Task: estimate the r2SCAN result for ZrMoN2 (Pnma, orthorhombic).
Answer: net spin moment 0.0 Bohr magnetons per atom

Q: What does r2SCAN give for NaAuHfO3 (P2_1/c, monoclinic)?
A: The net spin moment is 0.0 Bohr magnetons per atom.